Calculated properties

| Crystal | Symmetry | System | experiment | Method | Remark | Result |
|---|---|---|---|---|---|---|
| L10 CoPt(201) slab | - | - | - | r2SCAN meta-GGA | - | vacuum work function 4.8 eV |
| orthorhombic Mg2CdZn2Se5 | Imm2 | - | - | HSEsol | - | ΔHf -1.0 eV atom⁻¹ |
| orthorhombic LaGeBi | Cmcm | - | - | r²SCAN+rVV10 | - | crystal density 8.22 g/cc; ΔE vs. competing phases 26 meV per atom; E_coh per atom 4.46 eV atom⁻¹; DOS at EF 0.29 per eV per atom |
| tetragonal ZrTa3C4(100) slab | I4/mmm | - | - | r2SCAN meta-GGA | - | surface energy per unit area 1.7 J/m^2 |
| hexagonal ordered Hf0.5Zr0.5(11-20) slab | P-6m2 | - | - | r2SCAN meta-GGA | - | vacuum work function 4.3 eV |
| fcc Co(110) slab | - | - | Co (fcc, Fm-3m): work function 5 eV | r2SCAN meta-GGA | - | vacuum work function 4.5 eV |
| CdSnP2 chalcopyrite | - | - | - | strained cells' levels (r²SCAN, without spin-orbit coupling) | - | electron deformation potential 6.4 eV |
| tetragonal Sc2MgGa2 | P4/mbm | - | - | r2SCAN meta-GGA | - | ρel-ph (T = 300 K, lowest-resistivity direction) 30.18 micro-ohm cm |
| cubic Na2WO4 | - | - | - | r²SCANh | - | ε_inf 2.68; minimum optical phonon frequency at q = 0 96 cm⁻¹; highest zone-centre phonon wavenumber with the longitudinal-optical (LO) correction 959 cm⁻¹ |
| half-Heusler YPdSb | - | - | - | HSE06 hybrid DFT | - | calculated lowest direct bandgap 1.32 eV; calculated band gap with SOC 0.33 eV |
| chalcopyrite AgAlS2(110) slab | - | - | - | r²SCAN+rVV10 | - | surface energy per unit area 0.7 J/m^2 |
| rutile CoF2 | - | temperature: 300 | - | HSE06 hybrid DFT | without scattering by spins | largest principal value of the lattice thermal conductivity tensor at 300 K (HSE06, phonon BTE) 13.87 W/m-K; average lattice thermal conductivity without isotope scattering at 300 K from the Boltzmann transport equation using HSE06 10.16 W/m-K; a-axis lattice thermal conductivity at 300 K (BTE, HSE06) 8.30 W/m-K; κ_lat along the b axis at 300 K from the phonon Boltzmann equation in HSE06 8.30 W/m-K; component of the lattice thermal conductivity tensor along c at 300 K (DFT-HSE06, BTE) 13.87 W/m-K |
| orthorhombic SrY2Se4 | Pnma | - | - | r2SCAN meta-GGA | - | calculated E_gap 1.9 eV |
| perovskite BiRhO3 | - | - | - | phonons at Γ and the response to a field (r²SCAN) | - | effective polar-optical-phonon (POP) energy 32 meV |
| gamma-MoC | P-6m2 | - | - | r2SCAN meta-GGA | - | r2SCAN square-wire resistivity ρ (w = 8 nm, T = 300 K, any SOC correction included) 22.3 micro-ohm cm; Drude momentum relaxation time of electrons at 300 K in r2SCAN, with any spin-orbit coupling correction included 33.4 fs; phonon-limited resistivity at 77 K from the Ziman formula (r2SCAN, including any spin-orbit correction) 0.33 micro-ohm cm; plasma energy ħω_p calculated with r2SCAN, including any SOC shift 4.17 eV; (1/ρ)(dρ/dT) of the phonon-limited resistivity at 300 K in r2SCAN with any SOC correction 0.543 % per K; resistivity anisotropy ρ_max/ρ_min 1.30 |
| orthorhombic NbPt5 | Cmmm | - | - | r2SCAN meta-GGA | - | ΔHf -0.5 eV atom⁻¹ |
| SmZn2 | Imma | - | - | r2SCAN meta-GGA | - | crystal density 7.56 g/cc; ΔE vs. competing phases -45 meV per atom; DOS at EF 0.77 per eV per atom |
| orthorhombic TcP3 | Pnma | - | - | r2SCAN meta-GGA | - | calculated E_gap 0.5 eV |
| orthorhombic K5ThF9(001) slab | Cmc2_1 | - | - | r²SCAN+rVV10 | - | surface energy per unit area 0.5 J/m^2 |
| hexagonal NaPt2Se3 | P6_3mc | - | - | r²SCAN+rVV10 | - | κL along a at 300 K (BTE, r2SCAN) 4.43 W/m-K; BTE-calculated b-direction phonon thermal conductivity κph at 300 K in r2SCAN 4.43 W/m-K; lattice thermal conductivity along [001] at 300 K obtained by solving the BTE with r2SCAN force constants 0.68 W/m-K; phonon mean free path at 50% cumulative lattice thermal conductivity at 300 K (BTE, r2SCAN) 48.5 nm; Tr(κL)/3 of the isotopically pure material at 300 K (BTE, r2SCAN functional) 3.26 W/m-K; proportion of heat-carrying phonon scattering due to four-phonon interactions in an r2SCAN BTE calculation at 300 K 6.9 % |
| hexagonal YScB4(10-12) slab | P6/mmm | - | - | r2SCAN meta-GGA | - | vacuum work function 3.4 eV |
| monoclinic VB2O4 | C2/c | temperature: 300, mass of: V, mass: 300.0 | - | Boltzmann equation in r²SCAN+U, with V's mass set to 300 | without scattering by spins | average lattice thermal conductivity at 300 K (BTE, r2SCAN+U) with the atomic mass of one element changed 39.30 W/m-K; lattice thermal conductivity along the most conductive direction at 300 K from the Boltzmann transport equation (r2SCAN+U, atomic mass of one element changed) 46.95 W/m-K; minimum over directions of the lattice thermal conductivity κl at 300 K from r2SCAN+U Boltzmann transport with mass substitution on one element 33.41 W/m-K; ratio of κph in the most conductive direction to that in the least conductive at 300 K with one element assigned a different mass (BTE, r2SCAN with Hubbard U) 1.41; r2SCAN+U BTE mean phonon thermal conductivity κph at 300 K with no isotope disorder and the mass of one element substituted 39.76 W/m-K; a-axis lattice thermal conductivity at 300 K (BTE, r2SCAN+U, atomic mass of one element modified) 35.95 W/m-K |
| Cu2MgSiSeS3 | Pmn21 | - | - | r2SCAN meta-GGA | - | mean atomic volume 19 Å³/atom |
| trigonal BaMnTeO6 | P312 | - | - | r²SCAN+U | - | mean atomic volume 15 Å³/atom |
| Nb5Co | Cmmm | - | - | r²SCAN+rVV10 | - | ΔHf 0.0 eV atom⁻¹ |
| rhombohedral SrSiO3 | R-3m | - | - | HSE06 hybrid DFT | - | calculated E_gap 6.5 eV |
| NaAg2GaF6 | P21/c | (001) surface | - | r2SCAN meta-GGA | - | surface energy per unit area 0.5 J/m^2 |
| Pd3Ge4 | R-3m | (10-11) surface | - | r²SCAN+rVV10 | - | vacuum work function 4.7 eV |
| cubic Y3Ga5O12 | Ia-3d | - | linear thermal expansion coefficient 4.5 10⁻⁶/K (garnet, single crystal, 298 K, approximate average of literature data) | r2SCAN meta-GGA | - | direction-averaged CLTE at 300 K (full QHA with r2SCAN) 7.4 ×10⁻⁶ K⁻¹; percentage of the positive CTE contribution offset by negative-Grüneisen modes at 300 K (r2SCAN) 0.00 % |
| monoclinic CaLaFeSnO6 | Pc | - | - | r²SCAN+U | - | calculated lowest direct bandgap 2.81 eV; calculated band gap with SOC 2.78 eV |
| triclinic V13Re2 | P-1 | - | - | r2SCAN meta-GGA | - | mean atomic volume 13 Å³/atom |
| tetragonal Mg4In2N | I4_1/amd | - | - | r²SCAN+rVV10 | - | ΔHf -0.4 eV atom⁻¹ |